tetragonal calcium titanate [No. 140], uniaxially strained by -0.75% along [001] | DFT (PBEsol) (remark: doubtful) | conduction-band effective mass: 0.74 mₑ